Formula & Space group & Case & Functional & Remark & Formation energy [eV] \\
\hline
Zr$_{2}$Ta$_{2}$AlC$_{3}$ (zirconium tantalum aluminum carbide) & P3m1, #156 & Al$_{Ta}^{×}$ (site 4 of 4), 48-atom cell, from the pure elements & DFT-HSE06 & doubtful: it includes the strain energy of another functional's geometry & 2.78 \\